{"formula": "ZrTaC₂", "sg": "No. 12", "case": "neutral C interstitial, calculated in a cell of 32 atoms", "xc": "GGA-PBEsol", "density of states within about 0.4 eV of the Fermi level [states/eV per atom]": 0.254}
{"formula": "MgBe₂S₃", "sg": "No. 9", "case": "(010) slab, film thickness 16.4 Å", "xc": "LAK", "electron affinity [eV]": 2.41}
{"formula": "YIrPtSi₂", "sg": "No. 129", "case": "(100) slab, film thickness 8.2 Å", "xc": "r²SCAN", "density of states within about 0.2 eV of the Fermi level [states/eV per atom]": 0.497}
{"formula": "PtNi₂", "sg": "No. 12", "xc": "GGA-PBEsol", "volume [Å³ per atom]": 12.1}